Simulation summary

DFT (r2SCAN) gives the Ba$_{3}$Ga$_{4}$Si$_{2}$(110) surface [C2/m, no. 12] (16.2-Å-thick slab) a work function Φ of 3.05 eV. HISS predicts that the Au$_{3}$In$_{4}$Sb$_{2}$(100) surface [Immm, no. 71] (9.3-Å-thick slab) (remark: doubtful: it includes the strain energy of another functional's geometry) has a surface energy γ of 0.50 J/m^2. LDA (VWN) gives Nb$_{2}$RuAl$_{3}$ [P6$_{3}$/mmc, no. 194] (remark: doubtful: the average over energy may be far from the value at the Fermi level itself, and can even change the other way) an average DOS within approximately ±0.4 eV of the Fermi level of 0.672 states/eV per atom. PET-OMat-S (machine-learned potential) gives palladium substituting for copper (site 2 of 3) in eta2-AlCu [C2/m, no. 12] (1 of 15 replaced) a ΔE$_{sub}$ of -1.29 eV. hybrid DFT (HSE06) predicts that I substituting for Se (site 4 of 6) in CaAsSe3 [P1] (1 in 18) (remark: doubtful: the cell, or its vacuum, may be too small for this result) has a ΔE$_{sub}$ of 0.51 eV. r2SCAN+rVV10 predicts that Mg$_{4}$In$_{3}$Ga [P4/mmm, no. 123] has a V/N of 21.4 Å³/atom. r2SCAN+rVV10 predicts that the Ti$_{3}$Co$_{2}$(110) surface [P4/mmm, no. 123] (8.3-Å-thick slab) (remark: doubtful) has a net spin moment of 0.13 μB per atom. SevenNet-0 (machine-learned potential) predicts that CsPdC$_{2}$N$_{2}$Br [I4/mmm, no. 139] has a ΔH$_{f}$ of -0.27 eV per atom. MACE-MPA-0 (machine-learned potential) gives HfPtSe$_{3}$Te [Cm, no. 8] (remark: doubtful: it includes the strain energy of another functional's geometry) a ΔH$_{f}$ of -0.73 eV per atom. DFT (PBEsol) gives ThFe$_{2}$Si$_{2}$ [I4/mmm, no. 139] a V/N of 15.2 Å³/atom. DFT (PBEsol) gives a neutral nitrogen interstitial in Hf$_{2}$MoN$_{3}$ [P$\bar{6}$m2, no. 187] (48-atom supercell) an average DOS within approximately ±0.4 eV of the Fermi level of 0.383 states/eV per atom. MS-PBEl predicts that a neutral vacancy on the palladium sublattice (11-fold site) in Pd$_{5}$AuIn$_{3}$ [P6$_{3}$/mcm, no. 193] (36-atom supercell) has an average DOS within approximately ±0.4 eV of the Fermi level of 0.354 states/eV per atom. r2SCAN+rVV10 predicts that ZrFeH [Pmma, no. 51] (remark: doubtful: the cells may be in different spin or electronic states, so their differences needn't come from the stated change) has a V/N of 11.6 Å³/atom. mBEEF gives indium substituting for niobium in palmierite-type Ba$_{3}$Nb$_{2}$O$_{8}$ [R$\bar{3}$m, no. 166] (1 of 4 replaced) a net spin magnetic moment per cell of 2 μB and a largest local magnetic moment (spin contribution) of 0.539 μB. HISS predicts that a (010)-cut slab of Co$_{2}$Pt$_{2}$NiAl (around 7 Å in thickness, indices relative to the ordered structure's axes) has an average DOS within approximately ±0.2 eV of the Fermi level of 0.282 states/eV per atom, a spin polarisation near the Fermi level of -22.17 % and a largest local magnetic moment (spin contribution) of 2.013 μB. HISS gives the TaFePt$_{2}$(100) surface [I4/mmm, no. 139] (3.8-Å-thick slab) (remark: doubtful) a work function Φ of 4.90 eV. DFT (PBEsol) gives the RuCo$_{4}$Al$_{5}$(101) surface [P4/mmm, no. 123] (11.2-Å-thick slab) a surface energy γ of 3.02 J/m^2. r2SCAN+rVV10 gives the Pb$_{2}$Ti$_{3}$O$_{8}$(110) surface [C2/m, no. 12] (16.0-Å-thick slab) an electron affinity χ of 3.13 eV. hybrid DFT (HSE06) gives P substituting for N in Sr4In2N [I41/amd] (1 in 4) an average DOS within approximately ±0.4 eV of the Fermi level of 0.383 states/eV per atom. r2SCAN-L gives Pd$_{8}$Te [I4/mmm, no. 139] an average DOS within approximately ±0.2 eV of the Fermi level of 1.044 states/eV per atom. DFT (LDA) gives the LiUN$_{2}$(001) surface [I4$_{1}$/amd, no. 141] (8.3-Å-thick slab) an average DOS within approximately ±0.2 eV of the Fermi level of 1.274 states/eV per atom, a spin polarisation near the Fermi level of 91.72 % and a largest local magnetic moment (spin contribution) of 0.853 μB. DFT (r2SCAN) gives Sb substituting for Zn (site 3 of 7) in MgZn7S7Te [P1] (1 in 14) a ΔE$_{sub}$ of 3.49 eV. DFT (r2SCAN) predicts that strontium substituting for barium in barium zirconate [I4/mcm, no. 140] (1 of 8 replaced) has a cell parameter a of 5.923 Å, a unit cell dimension c of 8.413 Å, an average of the 12 shortest interatomic distances from the doping site of 2.938 Å and a change in cell volume per atom of -0.745 %. DFT (PBEsol) gives the Sc$_{2}$MnRh$_{3}$(100) surface [Cmmm, no. 65] (8.7-Å-thick slab) a net spin moment of 0.71 μB per atom.